First-principles data

Compound & Symmetry & Case & Method & Remark & Result & observed \\
\hline
MgOSe & #198 & - & DFT (PBEsol) & - & hole eff. mass (directional harmonic avg.) 1.198 m0; Hill-averaged shear modulus G$_{H}$ 44.06 GPa; Hill Young's modulus E$_{H}$ 112.7 GPa; frequency of the highest optical mode at Γ in the computed cell 536.4 cm^-1; isotropic Poisson ratio (VRH) 0.279; longitudinal sound speed in the polycrystalline material 5.653 km s⁻¹ & - \\
Ca$_{2}$CuNSn & #123 & - & r2SCAN meta-GGA & - & formation energy -0.51 eV per atom & - \\
germanium (Ge) & #63 & - & HSE06 hybrid DFT & - & calculated band-gap energy 0.00 eV & - \\
InScZn & #216 & - & SevenNet-l3i5 (machine-learned potential) & - & frequency of the lowest Γ-point optical mode (negative values denote imaginary frequencies) 134.9 cm^-1 & - \\
Bi$_{2}$OS$_{2}$ & #12 & - & SevenNet-0+D3(BJ) (machine-learned potential) & - & formation energy -0.75 eV per atom & - \\
In$_{2}$N$_{6}$Sc$_{3}$Y & #10 & - & DFT-LDA & - & formation energy -1.44 eV per atom & - \\
AlCuPtTi & #131 & - & optPBE-vdW & - & average volume per atom 14.6 Å³ per atom & - \\
SSe$_{2}$ & #5 & +1% equibiaxial strain in (010), other strain components zero & HSE06+D3 & - & calculated band-gap energy 2.51 eV & - \\
Hf$_{3}$S$_{3}$Se$_{2}$Te & #156 & biaxial ε$_{∥}$ = +1.5%, (0001) plane & r2SCAN+D3(BJ) & without LO-TO splitting & top zone-centre optical mode 308 cm^-1 & - \\
NiAs-type cobalt monosulfide & - & - & PBEsol+DMFT & - & calculated band-gap energy 0.00 eV & - \\
Cd$_{2}$Cl$_{6}$Mn & #162 & - & rVV10 & - & magnetic moment per atom 0.56 μB per atom & - \\
CsBiS2 & R3m & - & DFT-LDA & - & average electron effective mass 0.21 m0 & - \\
Br$_{3}$Cl$_{2}$In$_{2}$Tl$_{3}$ & #8 & biaxial ε$_{∥}$ = +1.2%, (001) plane & RS-DDH & - & calculated direct band gap 3.182 eV & - \\
C$_{2}$SeSnTi$_{4}$ & #187 & fixed Zr$_{4}$SnC$_{2}$Se cell & HSE06 hybrid DFT & - & electronic density of states near the Fermi level (within about 0.2 eV) 0.445 states/eV per atom & - \\
strontium hafnium oxide (SrHfO$_{3}$) & #63 & fixed SrPtO$_{3}$ cell & HSE06 hybrid DFT & - & calculated band-gap energy 4.51 eV & unstrained SrHfO3 (cubic perovskite, Pm-3m): band gap 6.1 eV \\
Sc2HgSeTe3 & P1 & - & HSE06 hybrid DFT & - & formation energy -0.98 eV per atom & - \\